{"compound": "Co₁₄IrPt", "space_group": "P4/mmm", "method": "r2SCAN", "Ir-site μ_spin magnitude (incl. SOC) [μ_B]": 0.74, "Pt-site μ_spin magnitude (incl. SOC) [μ_B]": 0.39, "total spin moment (SOC included) [μB per formula unit]": 27.61}
{"compound": "Ba₂PdAuAl₄", "space_group": "Amm2", "method": "r2SCAN", "reflectivity at 450 nm [%]": 41, "reflectivity at 550 nm [%]": 43, "reflectivity at 633 nm [%]": 48, "reflectivity at 650 nm [%]": 49}
{"compound": "Ag5Ga2", "space_group": "C2/c", "method": "r2SCAN", "Bader volume averaged over Ag sites [Å3]": 17.4, "Bader volume averaged over Ga sites [Å3]": 15.6}
{"compound": "InTa(PO₄)₂", "space_group": "C2/m", "method": "HSE06", "calculated bandgap energy [eV]": 3.60}
{"compound": "K₂MgZr₂S₆", "space_group": "C2/m", "method": "r2SCAN+rVV10", "hull distance [meV per atom]": 0.0, "E_coh [eV atom⁻¹]": 4.88, "mass density [g/cm3]": 2.94}
{"compound": "MgCu₂Ga₄", "space_group": "C2/m", "method": "r2SCAN", "bulk resistivity times mean free path along the axis where the product is largest [×10⁻¹⁶ Ω m²]": 13.7}
{"compound": "La6RuAg5", "space_group": "Cmmm", "method": "r2SCAN", "DOS(EF) [per eV per atom]": 0.92}
{"compound": "ZnInSn", "space_group": "P-1", "method": "r2SCAN", "lightness (L*)": 94, "a* value": 1, "CIELAB yellow-blue coordinate b*": 0.00, "C*ab": 1}
{"compound": "MnFe2P", "space_group": "I-4", "method": "r2SCAN", "site-projected magnetic moment of Mn [μ_B]": 2.98, "site-projected magnetic moment of P [μ_B]": -0.11}
{"compound": "Na₃MoH₈", "space_group": "I-42m", "method": "r2SCAN", "spacing between the uppermost valence band and the next one of like spin [eV]": 1.30}
{"compound": "Fe₃Co", "space_group": "P4/nmm", "method": "r2SCAN", "E_form [eV atom⁻¹]": -0.13}
{"compound": "NiRh₃", "space_group": "P4/mmm", "method": "r2SCAN", "per-atom electron population of the occupied Ni(3d) states": 8.7, "Ni 3d-band center vs. EF (occupied states) [eV]": -2.23, "per-atom electron population of the occupied Rh(4d) states": 8.2, "Rh 4d-band center vs. EF (occupied states) [eV]": -3.09}
{"compound": "Cr2CAs", "space_group": "P63/mmc", "method": "r2SCAN", "E_form [eV atom⁻¹]": -0.13}
{"compound": "In12Bi3Sb", "space_group": "P4/mmm", "method": "r2SCAN+rVV10", "unscreened free-electron (Drude) plasma energy [eV]": 7.31, "minimum unscreened plasma energy over polarizations [eV]": 6.48, "lowest plasmon energy [eV]": 11.34, "Q_LSP (−ε′/ε″) at 633 nm": 1.5, "solar absorptance at zero transmittance [%]": 17, "daylight transmission at 10 nm thickness [%]": 15}
{"compound": "(NH₄)₂MoO₄", "space_group": "C2/m", "method": "r2SCAN+rVV10 shifted to the HSE06 gap", "E_onset (direct absorption, α = 1/μm) [eV]": 6.11, "calculated absorption edge offset above Eg [eV]": 0.14, "E_onset (direct absorption, α = 10/μm) [eV]": 6.18, "α_direct at λ = 589 nm [per μm]": 0.00, "photovoltaic efficiency limit of a 0.5 μm film from direct optical transitions [%]": 0.0}
{"compound": "La₃Ni₇Al₂", "space_group": "R-3m", "method": "r2SCAN", "Re εr at 633 nm wavelength": -3.1, "ε2 at 633 nm": 22}
{"compound": "FrFe2S3", "space_group": "Cmcm", "method": "r2SCAN+rVV10", "per-atom electron population of the occupied Fe(3d) states": 6.4, "band center ε_3d − E_VBM of occupied Fe states [eV]": -3.12, "per-atom electron population of the occupied S(3p) states": 4.8, "band center ε_3p − E_VBM of occupied S states [eV]": -2.87}
{"compound": "Ni₄RhPt", "space_group": "P4/mmm", "method": "r2SCAN", "Bader volume averaged over Ni sites [Å3]": 10.6, "Bader volume averaged over Rh sites [Å3]": 14.3, "Bader volume averaged over Pt sites [Å3]": 15.7}
{"compound": "Mo2Pt9Cu", "space_group": "P4/mmm", "method": "r2SCAN", "E_form [eV atom⁻¹]": -0.22}
{"compound": "Ni2RhSi4", "space_group": "R-3m", "method": "r2SCAN", "volume [Å3/atom]": 13.3}
{"compound": "U₆Co", "space_group": "I4/mcm", "method": "r2SCAN", "average U Bader charge [e]": 0.15, "average Co Bader charge [e]": -0.90}
{"compound": "Rb2NaRuF6", "space_group": "Fm-3m", "method": "r2SCAN", "E_form [eV atom⁻¹]": -2.66}
{"compound": "PtTeSe", "space_group": "P3m1", "method": "r2SCAN+rVV10", "average Pt Bader charge [e]": -0.19, "average Te Bader charge [e]": 0.42, "average Se Bader charge [e]": -0.23}
{"compound": "ZrTiCo₁₁", "space_group": "Imm2", "method": "r2SCAN", "elastic stiffness constant C44 [GPa]": 53.4, "elastic stiffness constant C55 [GPa]": 84.2, "elastic stiffness constant C66 [GPa]": 83.8}
{"compound": "DyMnCu4P3", "space_group": "Pnma", "method": "r2SCAN", "volume [Å3/atom]": 14.2}
{"compound": "ordered MgTe₀.₇₅S₀.₂₅", "space_group": "Pmm2", "method": "r2SCAN+rVV10", "average Mg Bader charge [e]": 1.63, "average Te Bader charge [e]": -1.60, "average S Bader charge [e]": -1.70}
{"compound": "RhIrPt", "space_group": "P4/nmm", "method": "r2SCAN", "unscreened free-electron (Drude) plasma energy [eV]": 8.03, "minimum unscreened plasma energy over polarizations [eV]": 7.22, "Q_LSP (−ε′/ε″) at 633 nm": 1.0, "solar absorptance at zero transmittance [%]": 18, "daylight transmission at 10 nm thickness [%]": 12, "hyperbolic bandwidth [eV]": 0.00}
{"compound": "RhAl₄", "space_group": "C2/c", "method": "r2SCAN", "E_form [eV atom⁻¹]": -0.50}
{"compound": "K₄HF₃", "space_group": "Pm-3m", "method": "r2SCAN", "E_form [eV atom⁻¹]": -2.26}
{"compound": "La₂MnCuN", "space_group": "P4/mmm", "method": "r2SCAN", "total magnetic moment per atom [μB per atom]": 0.00}
{"compound": "Tl₃Nd₂YTe₆", "space_group": "C2/m", "method": "r2SCAN+rVV10", "energy separation ΔE to the next valence band [eV]": 0.90}
{"compound": "LiSr₂ReN₄", "space_group": "P2₁/m", "method": "r2SCAN", "elastic stiffness constant C11 [GPa]": 184, "elastic stiffness constant C12 [GPa]": 41.1, "elastic stiffness constant C13 [GPa]": 57.2, "elastic stiffness constant C22 [GPa]": 165, "elastic stiffness constant C23 [GPa]": 36.5, "elastic stiffness constant C33 [GPa]": 134}